disilicon dinitride oxide (Si2ON2) in Cmc21, #36, P_N by r²SCAN → distance from the P atom to its nearest neighbour, Si (charge +1) 2.13 Å, displacement of the P atom from the lattice site (charge +1) 0.69 Å, distance from the P atom to its nearest neighbour, Si (charge 0) 2.10 Å, displacement of the P atom from the lattice site (charge 0) 0.91 Å, distance from the P atom to its nearest neighbour, Si (charge -2) 2.10 Å, displacement of the P atom from the lattice site (charge -2) 2.30 Å